First-principles data

With dielectric-dependent PBE0, we obtain for amorphous Be0.7Y0.3O1.15 on GaN (remark: a learned potential made the glass) a calculated Eg (insulator) of 6.939 eV.
With dielectric-dependent PBE0, we obtain for amorphous Tm0.6Ga0.4O1.5 on InGaAs2 (remark: a learned potential made the glass; this method failed its lab check; 4f levels left out) a calculated Eg (insulator) of 5.238 eV.
With dielectric-dependent PBE0, we obtain for a-B0.8Si0.2O1.6 on a SiGe substrate (remark: a learned potential made the glass; this method failed its lab check) a calculated Eg (insulator) of 10.384 eV.
With dielectric-dependent PBE0, we obtain for a-Hf0.7Y0.3O1.85 on a gallium nitride substrate (remark: a learned potential made the glass) a calculated Eg (insulator) of 6.188 eV.
With dielectric-dependent PBE0, we obtain for a-Mg0.8Si0.2O1.03N0.11 on a 4H-SiC substrate (remark: a learned potential made the glass) a calculated Eg (insulator) of 5.700 eV.
With dielectric-dependent PBE0, we obtain for amorphous Ge0.7Y0.3O1.85 on GaN (remark: a learned potential made the glass) a calculated Eg (insulator) of 6.070 eV.
With dielectric-dependent PBE0, we obtain for amorphous Si0.9Mg0.1O1.9 on SiGe3 (remark: a learned potential made the glass; this method failed its lab check) a calculated Eg (insulator) of 8.870 eV.
Calculations on amorphous Be0.7Si0.3O1.3 on GaN with dielectric-dependent PBE0 (remark: a learned potential made the glass) yield a calculated Eg (insulator) of 8.556 eV.
With dielectric-dependent PBE0, we obtain for a-CaO on a single-layer molybdenum disulfide substrate (remark: a learned potential made the glass; this method failed its lab check) a calculated Eg (insulator) of 4.768 eV.
With dielectric-dependent PBE0, we obtain for a-Ta0.7La0.3O2.2 on a gallium nitride substrate (remark: a learned potential made the glass) a calculated Eg (insulator) of 5.727 eV.
With dielectric-dependent PBE0, we obtain for a-Mg0.7Si0.3O0.95N0.24 on a gallium nitride substrate (remark: a learned potential made the glass) a calculated Eg (insulator) of 5.380 eV.
With dielectric-dependent PBE0, we obtain for a-Ti0.8Hf0.2O2 on a single-layer tungsten diselenide substrate (remark: a learned potential made the glass; this method failed its lab check) a calculated Eg (insulator) of 4.806 eV.